{"formula": "orthorhombic La₅In₂Te₂", "sg": "#64", "xc": "r2SCAN+rVV10", "C11 [GPa]": 87.2, "C12 [GPa]": 30.7, "C13 [GPa]": 32.6, "C22 [GPa]": 81.8, "C23 [GPa]": 33.5, "C33 [GPa]": 82.1}
{"formula": "Ba3Dy2O5Cl2", "sg": "I4/mmm", "xc": "r²SCAN", "shear elastic modulus [GPa]": 34.7, "tensile modulus [GPa]": 89.8, "Poisson's ratio σ": 0.29, "density ρ [g/cc]": 6.05, "bulk modulus −V(∂P/∂V) [GPa]": 70.7, "elastic anisotropy index Aᵁ": 0.71}